Computed values

r2SCAN gives BaAgIn4 (space group Cmcm, No. 63) a barium 5d density of states at the Fermi energy per eV per barium atom of 0.35, a silver 4d density of states at the Fermi energy per eV per silver atom of 0.048, an indium 5s density of states at the Fermi energy per eV per indium atom of 0.081 and an indium 5p density of states at the Fermi energy per eV per indium atom of 0.27.
r2SCAN predicts that Mn3Fe (space group P4/mmm) has a manganese 3d density of states at the Fermi energy per eV per manganese atom of 0.34 and an iron 3d density of states at the Fermi energy per eV per iron atom of 0.48.
r2SCAN gives MgAg2Zn6 (space group Immm) a silver 4d density of states at the Fermi energy per eV per silver atom of 0.039 and a zinc 3d density of states at the Fermi energy per eV per zinc atom of 0.005.
r2SCAN gives Hf5ZrZn6 (space group Immm, No. 71) a hafnium 5d density of states at the Fermi energy per eV per hafnium atom of 0.35, a zirconium 4d density of states at the Fermi energy per eV per zirconium atom of 0.38 and a zinc 3d density of states at the Fermi energy per eV per zinc atom of 0.006.